Computed values

## GaAl2P2Sb (I-4m2), at 4 GPa
HSE12 results
calculated smallest direct gap: 1.945 eV